DFT results

[PBEsol] titanium nitride (No. 225), W randomly substituted for Ti, 6% of Ti sites, equivalent to 2.9 per 100 total lattice sites: root-mean-square displacement of the atoms from their lattice sites = 0.02 Å, largest principal strain against the perfect crystal at equal volume (in any cell, uncertain by up to 2 points) = 0.2 %
[PBEsol] nickel monosilicide (No. 62), S randomly substituted for Si, 24% of Si sites, equivalent to 12.0 per 100 total lattice sites: root-mean-square displacement of the atoms from their lattice sites = 0.12 Å, largest principal strain against the perfect crystal at equal volume (in any cell, uncertain by up to 2 points) = 2.7 %